Calculations on In on Si's site near the interface of amorphous SiO2 on amorphous InGaZnO4 (5.8 Å into the amorphous SiO2 from interface 2, at a site bonded to 4 O) with HSE06 (remark: one site in one model; shallow levels aren't counted) yield a q(EF = E_VBM), a-InGaZnO4 of 2 e and a defect charge state with the Fermi level at the conduction band edge of amorphous InGaZnO4 of -1 e.
Calculations on defect complex of an oxygen vacancy and an added sulfur atom near the a-HfO2/a-InGaZnO4 heterointerface (at a depth of 0.8 Å in amorphous InGaZnO4 from interface 1) with TASK (remark: one site in one model; shallow levels aren't counted; the passivant doesn't stay bonded at the defect; includes a wider rearrangement of the stack; a more oxidized form may be more stable) yield a q(EF = E_VBM), a-InGaZnO4 of 6 e.